With r2SCAN+rVV10, we obtain for SrNaSb (F-43m, cubic) a modulus of rigidity (G) of 15 GPa and a Young's modulus of 38 GPa. Calculations on Ca3C16I2 (R-3m) with r2SCAN+rVV10 yield a modulus of rigidity (G) of 64 GPa and a Young's modulus of 150 GPa. With r2SCAN, we obtain for InPt2Sb (P-6m2, hexagonal) a modulus of rigidity (G) of 46 GPa and a Young's modulus of 125 GPa. With r2SCAN, we obtain for Pt4Ni (R-3m, rhombohedral) a modulus of rigidity (G) of 75 GPa and a Young's modulus of 204 GPa.